Simulation summary

Calculations on ZrP2 [Pnma, #62] with r2SCAN yield a resistivity times mean free path along worst axis of 96.8 ×10⁻¹⁶ Ω m².